{"compound": "chalcopyrite AgAlS₂", "space_group": "I-42d, no. 122", "method": "r2SCAN+rVV10", "crystal elongation from the Wulff construction": 1.18, "flatness of the Wulff polyhedron": 1, "percentage of total facet area from the dominant form in the equilibrium morphology [%]": 56, "weighted surface energy of the Wulff shape [J/m²]": 0.71, "formation energy at a particle size of 5 nm [eV per atom]": -0.785, "degree of sphericity of the equilibrium crystal habit": 0.92}
{"compound": "Tb4CBi2", "space_group": "I4/mmm", "method": "r²SCAN", "shear modulus μ [GPa]": 31, "Young modulus [GPa]": 81}
{"compound": "Ga23 N24 O24 Sb1 Zn24", "space_group": "Cm, no. 8", "method": "HSE06", "calculated energy gap including spin-orbit interaction [eV]": 1.73}
{"compound": "O5 P1 V1", "space_group": "P4/nmm, no. 129", "method": "r²SCAN", "magnetic moment [μB/atom]": 0.00}
{"compound": "Si1 Te1", "space_group": "Cmc2₁, no. 36", "method": "r²SCAN", "E_f [eV per atom]": -0.03}
{"compound": "As1 In1 Se1 Zn1", "space_group": "R3m, no. 160", "system": "(11-20) surface", "method": "the study of adsorption in HSE06 (starting from r2SCAN+rVV10's structures)", "HSE06-calculated hydrogen adsorption energy ΔE_H [eV]": 0.51}
{"compound": "Zr4O", "space_group": "R-3", "system": "(11-26) surface", "method": "r²SCAN", "work function φ [eV]": 3.68}
{"compound": "CO2", "space_group": "R-3c", "method": "r²SCAN", "magnetic moment [μB/atom]": 0.00}
{"compound": "C1 Si16 Zr20", "space_group": "P1, no. 1", "system": "non-spin-polarized", "method": "r²SCAN", "V/N [Å³ per atom]": 18.2}
{"compound": "Au1 I3 La4 O4", "space_group": "Amm2, no. 38", "method": "r2SCAN+rVV10", "ρ [g/cc]": 6.81, "decomposition energy (negative if stable) [meV per atom]": 39, "atomization energy per atom [eV per atom]": 5.91}
{"compound": "C1 Fe2 Sc1 Si1", "space_group": "Cmcm, no. 63", "system": "(112) surface", "method": "r²SCAN", "specific surface energy [J/m²]": 1.87}
{"compound": "Ni3 Si4", "space_group": "C2/m, no. 12", "method": "r²SCAN", "K0 [GPa]": 173}